First-principles data

r2SCAN+rVV10//rev-vdW-DF2 run on Si2H6* dissociation to SiH3SiH2* + H* on F/Mo(110) with 7.1 F atoms/nm², 1.12 nm² cell (remark: the same calculation in rev-vdW-DF2 missed its lab check on clean surfaces' barriers; the layer rearranges into a higher form than its reference, and a lower one may exist) finished: apparent activation barrier, referenced to the gas-phase reactant = -4.19 eV